Crystal & Symmetry & Theory & Calculated difference between the minimum direct gap and the fundamental gap with the optimally tuned hybrid functional [eV] \\
\hline
Na4AgCl5 & Immm, no. 71 & an optimally tuned hybrid (PBE-based, with a spin-orbit correction) & 0.47 \\